r²SCAN+rVV10 predicts that AlZnGdGe₂ (P3m1, No. 156) (remark: the magnetic order is undecided) has a largest local moment of 7.05 μB, a Js of 0.00 T, a spin polarization ratio at the Fermi energy (absolute value) of 0.00 % and an energy gain of the FM state over the most stable alternative spin configuration of -1 meV per magnetic atom.

r2SCAN predicts that Ga₅Au₃Dy₂(151) surface (Cmc2₁, No. 36) has a surface energy γ of 1.22 J/m^2.

r2SCAN predicts that Al₂BaSe₄ (Cccm, No. 66) (gap: HSE06, wavelength: 589, thickness: 500) has a theoretical Kane energy EP of the lowest direct interband transition of 0.00 eV.

a hydrogen-like model (on r²SCAN's band mass) gives Auᵢ in zincite (zinc monoxide) (remark: a hydrogen-like estimate) an EC − ED of 0.03 eV and an energy separation between the deepest defect level and the nearest band edge of 0.03 eV.

r²SCAN+U gives SnNi₁₆Mg₇O₃₂ (I4̄2m, No. 121) a crystallographic density Dx of 5.09 g/cm^3, a signed distance to the hull of all other phases (positive above) of 64 meV atom⁻¹ and a DOS at the Fermi level of 0.19 per eV per atom.

r2SCAN gives TaScN₂(0001) surface (P6₃/mmc, No. 194) a work function Φ of 3.47 eV.

r2SCAN predicts that Zn₂Ag₃Ca₃ (Cmcm, No. 63) has a mean formation energy of a set of vacancies of 1.02 eV.

r²SCAN+rVV10 predicts that B3 magnesium selenide has an E_form of -1.45 eV atom⁻¹. Experimentally, MgSe (phase not stated) has a formation enthalpy of -65.2 kcal/mol, or -1.41 eV/atom (298 K).

HSE06+D3 predicts that SnHgCuAgSe₄ (I4̄, No. 82) has a magnetic moment per atom of 0.00 μB/atom.

r2SCAN predicts that LiBa2ScO4 (P4/mmm) has a crystallographic density Dx of 4.77 g/cm^3, a signed distance to the hull of all other phases (positive above) of 81 meV atom⁻¹ and an E_coh per atom of 5.55 eV atom⁻¹.

r2SCAN predicts that Alᵢ in W₄Gd₂O₁₅ (P2₁/c, No. 14) (remark: with the framework broken) has an Eb of one added Al atom of -0.02 eV.

r2SCAN gives the (110) surface of AgCd2AlS4 (Pmn21) (against: CdS) an ionization potential (semilocal DFT) of 6.31 eV and a semilocal EA of 4.32 eV.

HSE06 predicts that zinc orthosilicate phase III has an electron complexity factor (HSE06) of 1, a minimum eigenvalue of the electron effective mass tensor at the HSE06 level of 0.38 m_e, a me* (HSE06, heaviest direction) of 0.41 m_e, a min[E_CB2(k) − E_CB1(k)] for k near the CBM (HSE06) of 1.68 eV, an assured Fermi surface complexity factor for electrons from HSE06 of 1 and an assured conduction-band density of states effective mass at the HSE06 level of 0.39 m_e.

HSE06 predicts that Ca5Sb2Te2 (Cmce) has a magnetic moment per atom of 0.00 μB/atom.

HSE06 gives K2ZrTe3 (P21/c) a theoretical E_gap of 0.72 eV.

r²SCAN, harmonic gives V3SiC2 (P63/mmc) a frequency of the lowest-lying optic mode at the Brillouin-zone centre (r²SCAN, imaginary taken as negative) of 93 cm⁻¹, a highest zone-centre mode frequency from r²SCAN, neglecting LO–TO splitting of 699 cm⁻¹, a min. cell-doubling phonon freq. (r2SCAN, imaginary as negative) of 55 cm⁻¹, a r²SCAN minimum phonon frequency (negative if imaginary, otherwise set to 0) of 0 cm⁻¹, a highest phonon frequency calculated with r2SCAN of 721 cm⁻¹ and a mean phonon wavenumber at the r²SCAN level of 383 cm⁻¹.

r2SCAN predicts that V₃TlO₈ (P2₁/m, No. 11) has an E_form of -2.35 eV atom⁻¹.

rev-vdW-DF2 predicts that Sb₂Se₂S (R3m, No. 160) has a crystallographic density Dx of 5.50 g/cm^3 and a signed distance to the hull of all other phases (positive above) of 23 meV atom⁻¹.

r²SCAN+rVV10, against HSE06's band edges predicts that Ag_Cd in Be₄CdTe₅ (I4̄m2, No. 119) has an acceptor energy level EA measured from the top of the valence band of 0.26 eV and an energy separation between the deepest defect level and the nearest band edge of 0.26 eV.

RPBE predicts that Ir₂Gd(100) surface (Fd3̄m, No. 227) has a ΔE_H (RPBE) of -0.69 eV, an adsorption energy of CO calculated with the RPBE functional of -2.57 eV and a RPBE adsorption energy of H relative to that of CO of 1.88 eV.

r2SCAN gives RuBa₃O₆(113̄) surface (P2₁/c, No. 14) a surface energy γ of 0.57 J/m^2.

r2SCAN gives InZr₃N (Cmcm, No. 63) a degree of elongation of the equilibrium particle shape of 1.02, an ECS flatness of 1.071, a dominant facet family's share of the equilibrium crystal shape (ECS) area of 27 %, a mean surface energy of the equilibrium morphology of 1.78 J/m^2, an energy of formation of a 5 nm nanocrystal of -0.799 eV atom⁻¹ and a sphericity of the Wulff shape of 0.95.

r²SCAN+rVV10 predicts that NiMg₃Y (P2₁/m, No. 11) has an E_form of -0.14 eV atom⁻¹.

r²SCAN+U+rVV10 predicts that cubic SrF2 (Fm-3m) has a theoretical min. direct gap of 7.62 eV.

r²SCAN+D4 predicts that Ta3S2 (I4/mmm) has a crystallographic density Dx of 11.46 g/cm^3 and a DOS at the Fermi level of 0.35 per eV per atom.

r2SCAN predicts that zirconium(IV) oxide (ZrO₂) (P4₂/nmc, No. 137) has an E_form of -3.71 eV atom⁻¹. When ZrO2 (monoclinic, P21/c) is measured, the formation enthalpy is -1101 kJ/mol.

PBEsol against the same mixture relaxed again gives Bi₂Ca₃Te₆ (R3̄m, No. 166) (compare: mixture) a PBEsol energy relative to the mixture of competing phases of 13 meV atom⁻¹.

HSE06 predicts that trimanganese tellurate (Mn₃TeO₆) (R3̄, No. 148) has an E_form of -1.66 eV atom⁻¹.

r2SCAN predicts that Mn₃YBa₂O₈ (P4/mmm, No. 123) has a degree of elongation of the equilibrium particle shape of 1, an ECS flatness of 1.41, a mean surface energy of the equilibrium morphology of 1.05 J/m^2 and an energy of formation of a 5 nm nanocrystal of -2.631 eV atom⁻¹.

RPBE gives In₄AgNi (P4/nbm, No. 125) (slab: large) (remark: +1.42 eV on another face) a RPBE adsorption energy of H relative to that of CO of 1.09 eV.

r2SCAN predicts that IrMo₂B₂(221) surface (Pnnm, No. 58) has a surface energy γ of 2.49 J/m^2.

r2SCAN gives Co₂Y₃B₂N₃ (I4/mmm, No. 139) a crystallographic density Dx of 6.25 g/cm^3, a signed distance to the hull of all other phases (positive above) of -3 meV atom⁻¹, an E_coh per atom of 6.16 eV atom⁻¹ and a DOS at the Fermi level of 0.21 per eV per atom.